Simulation summary

formula, space group, system, functional, remark, result
SrCrF5, No. 15, "Cl dopant on a F site (Cl_F) (site 3 of 3), site fraction 1/20", PBEsol, -, substitution energy 2.29 eV
Sr3AuSn3, P-1, -, r2SCAN+D3(BJ), -, electronic density of states near the Fermi level (within about 0.4 eV) 0.280 states/eV per atom
Ti3Co2Al3, No. 189, "neutral Ti antisite on the Co site (Ti_Co), 24-atom simulation cell, with respect to the elemental phases", LDA, doubtful: it includes the strain energy of another functional's geometry, E_f 1.88 eV
Fe3Co8Ga5, No. 166, "neutral Ga antisite on the Fe site (Ga_Fe) (site 1 of 2), 48-atom simulation cell, with respect to the elemental phases", MACE-MPA-0 (machine-learned potential), -, E_f -0.06 eV
Sc4BBrCl4(010) surface, No. 12, 5.3-Å-thick slab, HSEsol, -, calculated electronic band gap 0.00 eV
Fe2Co7Al3, No. 71, -, PET-OMat-S (machine-learned potential), -, mean atomic volume 11.5 Å^3/atom
MoBr2Cl2, No. 12, -, r2SCAN+rVV10, -, ρ_calc 4.323 g cm⁻³; mean NN distance 2.409 Å; a-axis lattice constant 12.15 Å; b-axis length 6.842 Å; unit-cell edge length c 7.990 Å; cell angle beta (conventional cell) 130.9 deg
Y2Ni6B, No. 225, -, MACE-MPA-0 (machine-learned potential), doubtful: the cell is unstable against strain in DFT, polycrystalline longitudinal elastic wave velocity vl 4.821 km s⁻¹; isotropic aggregate VS 2.153 km s⁻¹; Debye temperature from elastic constants 303.6 K
alpha-TeVO4(001) surface, -, 12.1-Å-thick slab, HSE06, -, E_surf 0.43 J m-2
Ca3MgNb2N6, No. 1, -, r2SCAN, -, "hole effective mass (harmonic mean over directions) 0.723 m_e; G_Hill 44.56 GPa; Young's modulus E in the Hill approximation 115.9 GPa; E_mix (ref. Ca2NbN3 and Mg2NbN3, both C2/c) 27.82 meV per atom; ν (Hill average) 0.301; polycrystalline longitudinal elastic wave velocity vl 6.370 km s⁻¹"
TiMo7, R-3m, "neutral Mo-on-Ti antisite, 32-atom cell, Ti-rich", HSE06, doubtful: it includes the strain energy of another functional's geometry, E_f 0.54 eV
CuInTe2, No. 122, "Cd dopant on a Cu site (Cd_Cu), site fraction 1/8", r2SCAN, -, substitution energy 0.27 eV
La2Rh4AgSb3, No. 115, "neutral missing La atom (V_La), 30-atom supercell", r2SCAN, -, mean radial displacement of the defect's first coordination shell (positive outward) -0.014 Å; maximum host-atom displacement 0.169 Å
Ga4AlN3P2, No. 5, "Zn dopant on a Ga site (Zn_Ga) (4-fold site), site fraction 1/12", PBEsol, "doubtful: the moment doesn't fit the electron count, so bands are partly filled on this k-mesh", total magnetic moment per cell 0.783 μ_B; max. atomic spin moment ms 0.162 μ_B
CaLa2CoO6, No. 148, "Sr dopant on a La site (Sr_La), site fraction 1/8", r2SCAN, -, substitution energy 2.41 eV
Sc3Ru2Ir, P4/mmm, "neutral Ir-on-Sc antisite (next to 8 Ru), 24-atom cell, from the pure elements", r2SCAN, doubtful, E_f 1.13 eV